First-principles data

- RaDyAgTe3 (Cmcm): r2SCAN+rVV10 shifted to the HSE06 gap refractive index extrapolated to infinite wavelength 2.78, electronic dielectric constant 7.75, n(589 nm) 3.14, zero-frequency electronic birefringence Δn(0) 0.080, Δn(589 nm) 0.047, direct absorption onset at α = 1 μm⁻¹ 1.84 eV
- HfRhPtIn (F-43m): r²SCAN Hf 5d PDOS per atom integrated over occupied states 2.8, barycentre of the filled part of the Hf 5d band referenced to the Fermi energy -3.46 eV, Rh 4d PDOS per atom integrated over occupied states 8.4, barycentre of the filled part of the Rh 4d band referenced to the Fermi energy -2.63 eV, Pt 5d PDOS per atom integrated over occupied states 8.9, barycentre of the filled part of the Pt 5d band referenced to the Fermi energy -4.11 eV